{"formula": "BaLu2Te4", "sg": "No. 62", "xc": "DFT-r2SCAN", "magnetic moment [μB per atom]": 0.00}
{"formula": "Pd4GaAl4", "sg": "No. 166", "xc": "DFT-r2SCAN", "magnetic moment [μB per atom]": 0.00}